DFT results

* monoclinic ScHf₂N in P2/m, No. 10: r2SCAN volumetric mass density 10.19 g/cm3, energy relative to the most stable decomposition products 11 meV atom⁻¹, cohesive energy 6.47 eV/atom, DOS at the Fermi level 0.36 per eV per atom
* tetragonal HfPt₄Al in I4/mmm, No. 139: the RPA on formation and cohesion (on r²SCAN's orbitals) ACFDT-RPA formation energy -1.10 eV/atom, cohesive energy in the random-phase approximation 6.41 eV/atom
* monoclinic Hf₂Te₅ in P2₁/m, No. 11: r2SCAN average volume per atom 32.0 Å^3/atom
* tetragonal SrCa₃Cr₄O₈ in P4/mmm, No. 123: the RPA on the spins' coupling (on r²SCAN+U's orbitals) E_AFM − EFM (RPA) -335 meV per magnetic atom
* rhombohedral Cu₃AlO₆ in R3, No. 146: r2SCAN bulk modulus 216 GPa
* AgCuRhTiO4 in Pm: r²SCAN+U volumetric mass density 6.39 g/cm3, energy relative to the most stable decomposition products 81 meV atom⁻¹, DOS at the Fermi level 0.11 per eV per atom
* monoclinic Ba₃Sn₃N₄ in C2, No. 5: r2SCAN heat of formation -0.57 eV/atom
* YScF6 in Pmn21: r²SCAN+rVV10 heat of formation -4.40 eV/atom
* rhombohedral Th₂PaGa₂P₂ in R3̄m, No. 166: r2SCAN volumetric mass density 9.21 g/cm3, energy relative to the most stable decomposition products 46 meV atom⁻¹, cohesive energy 5.57 eV/atom, DOS at the Fermi level 0.80 per eV per atom
* monoclinic Ag₂Cu(SO₄)F₂ in Cm, No. 8, (010) slab: r2SCAN γ_surf 0.31 J/m2
* tetragonal Co₃Ni in I4/mmm, No. 139, (111) slab: r2SCAN γ_surf 2.57 J/m2
* triclinic Mg₃Co₉Si₁₆O₃₉(CN)F₉ in P1, No. 1: r²SCAN+U+rVV10 (remark: the magnetic order is undecided) magnetization M 0.27 Bohr magnetons per atom